First-principles data

Calculations on Al [No. 223] with DFT (r2SCAN) yield a density of states N(E) averaged over approximately E_F ± 0.2 eV of 0.381 states/eV per atom.

With rVV10, we obtain for CeHI2 [No. 160] (remark: doubtful) a c-axis lattice parameter of 23.28 Å.

With DFT (PBEsol), we obtain for ZrRuFeGe [F-43m] a formation energy from the elements of -0.5 eV atom⁻¹.

With r2SCAN+D3(BJ), we obtain for Ta2MoTe3S3 [No. 8] a ⟨d_NN⟩ (Mo site, 10-fold coordination) of 2.843 Å.

With RPA@r2SCAN, we obtain for ScHfIn4 [No. 216] a formation energy from the elements of 0.0 eV atom⁻¹.

Calculations on Sc6In2N [No. 225] (biaxially strained by +1.5% in the (111) plane) with DFT (r2SCAN) yield a density of states N(E) averaged over approximately E_F ± 0.2 eV of 1.005 states/eV per atom, an E_strain of 4.962 meV atom⁻¹ and a half-trace of the in-plane stress tensor (compression negative) of 2.665 GPa.

With DFT (r2SCAN), we obtain for CoPtAl6 [No. 187] a density ρ of 5.853 g cm⁻³, a mean nearest-neighbour (NN) spacing of 2.445 Å, a unit-cell parameter a of 4.225 Å, a c-axis lattice parameter of 7.632 Å and a ⟨d_NN⟩ (Pt site, 11-fold coordination) of 2.668 Å.

With DD-r2SCANH+SOC, we obtain for RbAu2PSe4 [No. 23] ((001) in-plane biaxial strain of +2.25%, no out-of-plane cell relaxation) a calculated minimum direct band gap of 2.877 eV.